DFT results

W(110)-(2×1) with 0.5 ML of O in threefold hollow sites, surface W atom (bonded to 2 O and 10 W, and to Cl of the adsorbate; 1.1 Å below the adsorbate-free surface's top heavy atom; one of 2 alike) beside the adsorbed product of the step HfCl4 → HfCl3* + Cl*, coverage 0.88 × 10¹⁴ cm⁻² | r2SCAN ΔSCF on r2SCAN+rVV10 geometries (remark: its lab check passed, but had no case like this; the product may have lower forms) | E_B(W 4f7/2) (E_F = 0, calibrated to one experimental line): 31.80 eV | W 4f7/2 relative binding energy (substrate line set to zero): 0.41 eV | initial-state contribution to the W 4f7/2 core-level shift relative to the substrate peak: 0.50 eV | final-state contribution to the W 4f7/2 core-level shift relative to the substrate peak: -0.09 eV
Na-Al codoped zincblende ZnO with 4.17% and 4.17% of the cations replaced, respectively, zero pressure, one Zn44Na2Al2O48 SQS | LDA (remark: not checked against measurements) | energy above the wurtzite phase: 23.1 meV per formula unit
reaction Ru(cymene)(tmm)* + O* → Ru(cymene)* + CH2C(CH2)CH2O* on Ru(0001) precovered with 5.0 O per nm², 1.59 nm² cell, cymene: p-cymene, tmm: trimethylenemethane | harmonic transition-state theory on optB88-vdW//rev-vdW-DF2 (remark: the same calculation in rev-vdW-DF2 missed its lab check on clean surfaces' barriers; a lower minimum lies just before the saddle; DFT didn't follow the whole path; may be too fast, as any rise to the separated fragments isn't counted) | log10 of the forward reaction rate per site in s⁻¹ at unit coverages and 200 °C: 12.8 | log10 of the forward reaction rate per site in s⁻¹ at unit coverages and 300 °C: 12.8 | log10 of the forward reaction rate per site in s⁻¹ at unit coverages and 400 °C: 12.9
amorphous In-Ga-Zn-O (In:Ga:Zn = 1:4:1), O atom (bonded to 1 In and 2 Ga; 2.39 Å from the defect) at an O vacancy holding one H (charge -1; as H on metal; the missing O was bonded to 2 Ga and 1 Zn; nearest metals Ga at 1.3 Å, Ga at 1.7 Å, Zn at 2.1 Å, Ga at 3.0 Å and Ga at 3.5 Å) | r²SCAN (remark: such values missed their lab check; a learned potential made the glass; metals trap two of the electrons, and in HSE06 such forms are almost never as stable as charge +1) | oxygen-17 quadrupolar coupling C_Q: 5.88 MHz | asymmetry parameter of the nuclear quadrupole interaction: 0.45
the reaction CH2CHCH* + O* → CHCHCH* + OH* on Ir(100) | r2SCAN+rVV10//rev-vdW-DF2 (remark: not checked against measurements) | energy change of the surface reaction, each species adsorbed on its own: -0.64 eV
a-HfSiO4, reaction Si-O + HBr → Si-Br + H-O of one molecule with one Si-O bond, in the product state after cleavage of one typical Si–O bond (length 1.62 Å, Si–O–Si angle 138°, Si center bound to 4 O, departing O to 2 Si) | r2SCAN+rVV10 (remark: a learned potential made the glass; other bonds change too) | Bader atomic charge Q of the attacked silicon centre: 3.13 e | Bader charge on the leaving O atom: -1.47 e | net Bader charge on the reacting molecule's Br: -0.68 e | Bader charge q(H) of the transferred atom: 0.67 e
CH2CHO* → CH2CO* + H* on Pt(111) | harmonic transition-state theory on rev-vdW-DF2 (remark: this method missed its lab check on barriers) | lg(k_fwd/s⁻¹) at 200 °C: 10.8 | lg(k_fwd/s⁻¹) at 300 °C: 11.2 | lg(k_fwd/s⁻¹) at 400 °C: 11.5 | log₁₀(k_−1/s⁻¹), reverse step, per site with θ = 1 for each reacting adsorbate, T = 300 °C: 4.3
(2×1)-reconstructed Si(100) surface with each dimer atom capped by a single H, band of the symmetric C-H stretch of CH3 bonded to C (4 modes per cell) at the reacting site after the step Si-H* + Ir(acac)3 → Si-Ir(acac)2* + Hacac, computational cell 1.2 nm² in area | r2SCAN+rVV10 (remark: the product may have lower forms) | harmonic band position averaged over modes with intensities as weights: 3019 cm⁻¹ | ν_anh (Morse estimate): 2892 cm⁻¹ | harmonic freq. (deuterated, H → D): 2171 cm⁻¹
a single Pd adatom at a B step (with a triangular microfacet) of Cu(111) | transition-state theory on PBEsol with r2SCAN+rVV10's prefactor (remark: the same calculation in r2SCAN+rVV10 missed its lab check on barriers; only a scale, as the barrier is under 3 kT) | per-path rate constant for adatom hopping on the terrace at 25 °C: 3.2e+11 s⁻¹ | per-path rate constant for adatom hopping on the terrace at 100 °C: 4.5e+11 s⁻¹ | per-path rate constant for adatom hopping on the terrace at 250 °C: 6.7e+11 s⁻¹ | per-path rate constant for adatom hopping on the terrace at 400 °C: 8.3e+11 s⁻¹
rock salt AlN with Be on 25% of the cation sites and Hf on 25% of the cation sites, stress-free, one quasi-random Al24Be12Hf12N48 cell | r2SCAN+rVV10 | effective coordination number of nitrogen: 4.2 | average bond distance of N to its bonded neighbors: 1.959 angstrom
near-interface P–H complex (P on the Si site) in SiO2/Si(001), at a depth of 2.7 Å in the Si from interface 1 | HSE06 (remark: one site in one model; includes a wider rearrangement of the stack; not checked against measurements) | energy released on trapping interstitial hydrogen from 7.1 Å inside the silicon (positive if bound, Fermi energy at the silicon valence band top): 1.03 eV | binding energy with respect to the hydrogen interstitial 7.1 Å deep in the silicon (positive when bound) for a Fermi level in the middle of the silicon band gap: 2.15 eV | E_bind w.r.t. interstitial H lying 7.1 Å into the Si (ε_F = E_CBM of Si, positive if exothermic): 2.09 eV
a-Ga-Zn-O (cation ratio Ga:Zn = 2:1), O atom (neighbours Ga at 1.80 Å (which has 4 O), Ga at 1.91 Å (5 O), Ga at 1.96 Å (4 O); 2.47 Å from the defect) at an O vacancy holding two H (charge 0; as two H on metals; the missing O was bonded to 2 Ga and 1 Zn; nearest metals Ga at 1.7 Å, Zn at 1.8 Å, Ga at 2.1 Å, Ga at 3.0 Å and Ga at 3.3 Å) | HSE06 on r2SCAN geometries (remark: such values missed their lab check; a learned potential made the glass) | oxygen-17 quadrupolar coupling C_Q: 5.49 MHz | asymmetry parameter of the nuclear quadrupole interaction: 0.60